(100)-oriented AgSnBi surface (I4mm, No. 107), slab thickness = 8.4 Å by r²SCAN (remark: doubtful) -> D(E) averaged from about 0.2 eV below to about 0.2 eV above EF 0.434 states/eV per atom
Ba₄B₂N₄O (Cmce, No. 64), point defect Ge_B, substitution level 1/8 by PBEsol (remark: doubtful) -> calculated width of the largest electronic gap close to EF 1.142 eV
(100)-oriented Co₃Pt₄Ni surface (I4/mmm, No. 139), slab thickness = 7.5 Å by PBEsol -> D(E) averaged from about 0.2 eV below to about 0.2 eV above EF 1.442 states/eV per atom, spin polarization P close to the Fermi level -59.05 %, maximum local spin moment 2.057 μ_B
Hf₄CrN₄ (I4/m, No. 87) by PBEsol -> magnetization M 0.02 μ_B/atom
(001)-oriented YRuO₃ surface (Pnma, No. 62), slab thickness = 5.1 Å by HSE06 (remark: doubtful: it includes the strain energy of another functional's geometry) -> surface energy σ 1.34 J/m2
8H-SiC (P6₃mc, No. 186), point defect Zn_Si (site 4 of 4), x_Zn = 12.5% by r²SCAN -> unit cell dimension a 3.072 Å, c-axis length 20.71 Å, mean distance between the dopant and its 4 nearest neighbours 2.071 Å, relative change in volume per atom 2.490 %
(11-20)-oriented Rb₂RhF₆ surface (P-3m1, No. 164), slab thickness = 8.8 Å by r²SCAN+D3(BJ) (remark: doubtful: the gap is so narrow that the bands may be crossed or inverted) -> calculated band gap 0.11 eV
SrGeOSe₂ (P2₁2₁2₁, No. 19) by r²SCAN -> calculated band gap 2.91 eV; vs measured: band gap 3.16 eV (orthorhombic)
Hf6PdGa2 (P-62m), (10-10) surface, 13.5 Å film by LDA (remark: doubtful: it includes the strain energy of another functional's geometry) -> surface energy σ 2.40 J/m2
(001)-oriented Ni₄CuSe₈ surface (F-43m, No. 216), slab thickness = 14.8 Å by r²SCAN -> surface energy σ 0.33 J/m2
BeZnS₂ (Cm, No. 8) by r²SCAN+D4 -> V/N 16.7 Å3/atom
In6As5Sb (P-4m2) by LDA -> formation enthalpy -0.18 eV/atom
TaW3 (Immm), (010) surface, 9.0 Å film by r²SCAN -> surface energy σ 3.35 J/m2
Fe₅Co₃B₄ (Amm2, No. 38), point defect Ru_Fe (next to 4 B, 5 Co and 6 Fe), substitution level 1/15 by N12 -> D(E) averaged from about 0.4 eV below to about 0.4 eV above EF 0.922 states/eV per atom, spin polarization P close to the Fermi level -26.93 %, cell spin magnetic moment 31.9 μ_B, maximum local spin moment 1.894 μ_B
FeCo₂Ni₅ (Cmmm, No. 65) by PBEsol -> formation enthalpy -0.01 eV/atom
(100)-oriented MgZnO₂ surface (Pna2₁, No. 33), slab thickness = 14.1 Å by PBEsol+D3 -> E_vac − E_CBM 3.49 eV
(101)-oriented Zr₄CuGa surface (P4/mcc, No. 124), slab thickness = 4.1 Å by HSEsol -> work function Φ 3.61 eV
(11-20)-oriented HfZrC surface (P3m1, No. 156), slab thickness = 4.9 Å by r²SCAN+SOC -> work function Φ 3.21 eV
Sn2BN (P21/m) by MS0 -> D(E) averaged from about 0.4 eV below to about 0.4 eV above EF 0.297 states/eV per atom
Sb₂SeTe₂, neutral point defect Te_Sb (next to 2 Se and 4 Te) in a sheet, supercell of 20 atoms by HSE06 -> calculated energy gap between occupied and unoccupied states 0.000 eV
RuIrO₄ (Cmmm, No. 65), neutral point defect Cᵢ, supercell of 24 atoms by r²SCAN -> maximum host-atom displacement 0.902 Å
Ni₃Si (Pm-3m, No. 221), point defect Pt_Ni, substitution level 1/24 by PBEsol -> energy of substitution 0.20 eV
PtNi₅Al₆ (Cmmm, No. 65) by PBEsol -> formation enthalpy -0.72 eV/atom
(100)-oriented K₂MgGeS₄ surface (I-42m, No. 121), slab thickness = 11.4 Å by LDA -> E_vac − E_CBM 3.50 eV